Computed values

compound	symmetry	functional	remark	result
K4SnSiO6	P2_1/m	DFT-LDA	-	K2SnO3–K2SiO3 mixing energy (Pnma endmembers as reference) 43.01 meV per atom
BaSrSbVO6	Pm	DFT (PBE)	-	N(E) within ~0.4 eV of E_F 0.139 states/eV per atom; spin polarisation near the Fermi level 56.99 %; maximum local spin moment 0.652 Bohr magnetons
SnSiO4	Pnc2	rigid-ion Morse (force field)	doubtful: it relaxed to a cell whose proportions differ from the given one's by over 8%	bulk modulus 176 GPa
seifertite (SiO2)	-	r2SCAN meta-GGA	-	direction-averaged hole mass m_h (harmonic mean) 1.028 m_e